Computed values

Formula, Symmetry, Theory, Hole conductivity effective mass (directional harmonic mean) [m_e], VRH shear modulus G [GPa], Aggregate Young's modulus Y (VRH) [GPa], Elastic modulus C11 [GPa], Elastic modulus C12 [GPa]
tetragonal Al4BP5, "I-4m2, No. 119", DFT (r2SCAN), 0.373, 58.97, 147.7, 182.3, 36.03